## sulvanite Cu3VS4 (P-43m)
r2SCAN meta-GGA results
energy of the cheapest swap of two unlike atoms: 2.85 eV

## LuCoAl (Amm2)
r2SCAN meta-GGA results
energy of the cheapest swap of two unlike atoms: -0.06 eV

## GaLa<sub>2</sub>Te (Cmcm)
r²SCAN+rVV10 results
energy of the cheapest swap of two unlike atoms: 0.74 eV

## Heusler Co2NbAl (Fm-3m)
r2SCAN meta-GGA results
energy of the cheapest swap of two unlike atoms: 1.97 eV